Calculated properties

monoclinic Cu2Cr3TaS8 [P2/m, no. 10], Ti_Cr (site 2 of 2), substituted fraction x = 1/6 by GGA-PBEsol (remark: not the ground state) => average DOS within approximately ±0.4 eV of the Fermi level 0.322 states/eV per atom, spin polarization near the Fermi level -11.64 %, total spin moment ms of the cell 13.94 μ_B, maximum spin magnetic moment on a single atom 2.534 μ_B
orthorhombic Zn4S2SeTe [Pmm2, no. 25], Se_S^{×}, 32-atom supercell, elemental reference states by r²SCAN => E_form 0.2 eV
tetragonal Ti4NbAl11 [P4mm, no. 99], Zr_Nb, substituted fraction x = 1/4 by HSE => average DOS within approximately ±0.4 eV of the Fermi level 0.314 states/eV per atom
orthorhombic Nb5Si3 [Fmmm, no. 69], Cu_Si (site 1 of 3), substituted fraction x = 1/12 by GGA-PBEsol => average DOS within approximately ±0.4 eV of the Fermi level 0.403 states/eV per atom
trigonal Pt3ZrTeSe7 [P3m1, no. 156], S_Se (site 7 of 7), substituted fraction x = 1/21 by rVV10 => substitution energy -0.1 eV
monoclinic BaCuBSe3(001) [C2/m, no. 12], 21.2-Å-thick slab by HSE => mean NN distance 2.231 Å, film thickness t from the outermost nuclear positions 19.25 Å, closest atom–atom distance 1.921 Å
monoclinic La2IrRu2Ni [C2/m, no. 12] by GGA-PBEsol => average volume per atom 18 Å^3/atom
Sr2SbBr, thin (001)-oriented layer, t_film ≈ 10 Å, surface ∥ parent {100}_cubic by HISS => theoretical Eg (direct) 1.828 eV
MnFe3Co [Cmmm], (010) surface, 9.9 Å film by HISS (remark: doubtful) => electron work function 4.5 eV
In3Ga2As3PSb [Cm] by LDA (remark: doubtful: it includes the strain energy of another functional's geometry) => mixing energy relative to In3Ga2P4Sb and In3Ga2As4Sb in the R3m structure 7.829 meV/atom
monoclinic HfPt3S2Se6 [Cm, no. 8], V_Se^{×} (site 4 of 6), 24-atom supercell, elemental reference states by rVV10 (remark: doubtful: it relaxed to a cell whose proportions differ from the given one's by over 8%) => E_form 1.8 eV
monoclinic Sc3Te2S2 [C2/m, no. 12] by PET-OMat-S (machine-learned potential) => G_Hill 32.41 GPa, isotropic Young's modulus in the Voigt–Reuss–Hill (VRH) scheme 81.30 GPa, ν_VRH 0.254, polycrystalline longitudinal sound velocity 4.665 km/s, transverse sound velocity vt of the polycrystalline aggregate 2.679 km/s, θD^el 307.7 K
tetragonal WPd4 [I4/m, no. 87] by GGA-PBEsol (remark: doubtful: two programs disagree under PBEsol) => RI at 589 nm 5.169
CoIn2 [Fddd], (010) surface, 4.7 Å film by HSE => theoretical band-gap energy 0.0 eV
tetragonal Rh3Al(100) [I4/mmm, no. 139], 5.7-Å-thick slab by BEEF-vdW => average DOS within approximately ±0.2 eV of the Fermi level 1.187 states/eV per atom
cubic AgGa7 [Fm-3m, no. 225] by LDA (remark: doubtful) => average DOS within approximately ±0.4 eV of the Fermi level 0.407 states/eV per atom